Computed values

compound, symmetry, system, method, volume [Å³ per atom]
Fe3Ta2Zr, #123, antiferromagnetic order between adjacent (100) planes, r2SCAN, 15